According to PBEsol, the band of the Si-O stretch of OH bonded to Si (mixed with the motion of the slab's own bonds; 3 modes per cell) at the reacting site after the step Mo(CO)6 → Mo(CO)5* + CO on alpha-cristobalite SiO2 (101) surface carrying 4.9 × 10¹⁴ single silanols/cm² (1.6 nm² cell) (remark: not checked against measurements; the product may have lower forms) has an infrared intensity per cell for polarization perpendicular to the surface of 150 km/mol.
According to rev-vdW-DF2, the band of the Mo-O stretch of O bonded to Hf and Mo (one mode per cell) at the reacting site before the step O-H* + O-MoO2Cl* → (O)2MoO2* + HCl (earlier: MoO2Cl2 binds at O-H and loses Cl as HCl) on hydroxylated (001) surface of monoclinic HfO2 with 7.6 bridging OH groups per nm² (1.1 nm² cell) has an average bond length for the stretching mode of 1.761 Å.